First-principles data

Calculations on Ca2Pd3AgGa4 (space group No. 115) with PET-OMAD-S (machine-learned potential) yield a formation energy per atom of -0.63 eV/atom.
Calculations on CrCo5Cu2 (space group No. 139) with BEEF-vdW (remark: doubtful) yield a formation energy per atom of 0.14 eV/atom.
With SCAN+rVV10, we obtain for Ag4Mg5In (space group No. 123) a formation energy per atom of -0.27 eV/atom.
Calculations on Na2MgHgF6 (space group No. 146) with SevenNet-0 (machine-learned potential) yield a formation energy per atom of -2.54 eV/atom.
Calculations on Be2Zn3Se3Te2 (space group No. 8) with PET-OMAD-S+D3(BJ) (machine-learned potential) yield a formation energy per atom of -0.50 eV/atom.
Calculations on MoO2 (space group No. 225) with GGA-PBEsol yield a formation energy per atom of -1.78 eV/atom. Measurements on MoO2 (P21/c) find a formation enthalpy of -140 kcal/mol.
With GGA-PBEsol, we obtain for Ti5WRu4 (space group No. 123) a formation energy per atom of -0.60 eV/atom.
Calculations on Cr6AlP (space group No. 200) with SevenNet-l3i5 (machine-learned potential) yield a formation energy per atom of -0.35 eV/atom.
With r²SCAN, we obtain for Mg2Cd3SeTe4 (space group No. 8) a formation energy per atom of -0.80 eV/atom.
Calculations on Ta6AgAu (space group Pm-3) with GGA-PBEsol yield a formation energy per atom of 0.08 eV/atom.
With r²SCAN+rVV10, we obtain for Fe2Cr3O12 (space group P21/c) (remark: not the ground state) a formation energy per atom of -1.74 eV/atom.
Calculations on MnAg3 (space group Pm-3m) with r²SCAN (remark: not the ground state) yield a formation energy per atom of 0.06 eV/atom.
With HSE, we obtain for Na2SnS2Te (space group No. 44) a formation energy per atom of -0.83 eV/atom.
Calculations on TiSi2C3 (space group P3m1) with r²SCAN+rVV10 yield a formation energy per atom of 0.39 eV/atom.
Calculations on MgLa2CoC (space group No. 123) with GGA-PBEsol yield a formation energy per atom of -0.11 eV/atom.
Calculations on ordered Ga0.75Al0.25Sb (space group No. 8) with r²SCAN yield a formation energy per atom of -0.22 eV/atom.
With HSE, we obtain for BaAgCuAs2 (space group No. 129) a formation energy per atom of -0.59 eV/atom.
With SCAN+rVV10, we obtain for InGa3PBi3 (space group Pmm2) (remark: doubtful: it includes the strain energy of another functional's geometry) a formation energy per atom of -0.03 eV/atom.
With r²SCAN+rVV10, we obtain for Ni3Ag3Ga2 (space group Pmmm) a formation energy per atom of -0.01 eV/atom.
Calculations on Ga3O (space group No. 182) with WC (remark: doubtful: it includes the strain energy of another functional's geometry) yield a formation energy per atom of -0.39 eV/atom.
Calculations on Pd2SiS6 (space group C2/m) with HSE06+D3(BJ) (remark: doubtful: it includes the strain energy of another functional's geometry) yield a formation energy per atom of -0.47 eV/atom.
Calculations on Ge3Bi2Se3Te3 (space group No. 160) with r²SCAN+rVV10 yield a formation energy per atom of -0.20 eV/atom.
With HSE, we obtain for Mg6ZnAl (space group No. 123) (remark: doubtful: it includes the strain energy of another functional's geometry) a formation energy per atom of 0.00 eV/atom.
With MS-B86bl, we obtain for YV2Ru3 (space group No. 123) (remark: doubtful: it includes the strain energy of another functional's geometry) a formation energy per atom of -0.29 eV/atom.